DFT results

- Co4Pd3Ni3 (P3m1): rVV10 magnetic moment per atom 1.0 Bohr magnetons per atom